| formula | case | functional | remark | result |
|---|---|---|---|---|
| 2×1-reconstructed Ge(100) slab with both atoms of every dimer singly H-terminated | surface Ge atom (bonded to 3 Ge, and to Al of the adsorbate; 0.1 Å above the adsorbate-free surface's top heavy atom) beside the adsorbed product of the step Ge-H* + AlMe2(OiPr) → Ge-AlMe(OiPr)* + CH4, coverage 0.78 per nm² | HSE06 ΔSCF on r²SCAN+rVV10 geometries | its lab check passed, but had no case like this; a 3p hole stands in for the 3d one; the product may have lower forms | Ge 3d5/2 BE (vs. E_vac of the adsorbate-free surface, one-point calibration to experiment) 33.52 eV; Ge 3d5/2 chemical shift referenced to the substrate's own Ge 3d5/2 line -0.18 eV |
| bare Si0.5Ge0.5(100) slab with surface dimers buckled in a p(2 × 2) pattern | surface Ge atom (bonded to 2 Si and Ge, and to Hf of the adsorbate; 0.2 Å below the adsorbate-free surface's top heavy atom; one of 2 alike) beside intact adsorbed HfCl4, coverage 0.82 per nm² | r²SCAN ΔSCF on r²SCAN+rVV10 geometries | its lab check passed, but had no case like this; one random arrangement of the alloy; a 3p hole stands in for the 3d one | Ge 3d5/2 BE (vs. E_vac of the adsorbate-free surface, one-point calibration to experiment) 33.45 eV; Ge 3d5/2 chemical shift referenced to the substrate's own Ge 3d5/2 line -0.46 eV; Ge 3d5/2 XPS shift due to initial-state effects, measured from the substrate's own peak -0.46 eV; final-state contribution to the Ge 3d5/2 core-level shift relative to the substrate peak 0.00 eV |